{"formula": "wet-etch step in which HF in water breaks the Si-N bond of the SiCN cluster model Si(CH3)(NH2)2-NHSiH3", "case": "associative pathway, 3 additional explicit waters, etchant concentration 1 mol/L", "xc": "ωB97M-V/SMD//B3LYP-D4", "remark": "this method missed its lab check; the change with temperature is unreliable; probably overstates the barrier, as another protonated group would leave first; ωB97M-V's Si-N barriers are far below those from measured etch rates", "free energy of activation ΔG_act (80 °C, max. rise from reactants or any prior minimum, even off-path) [kJ/mol]": 66.5, "decadic logarithm of the Eyring–Polanyi rate per bond in s⁻¹ at 80 °C with etchant at 1 mol dm⁻³": 3.0}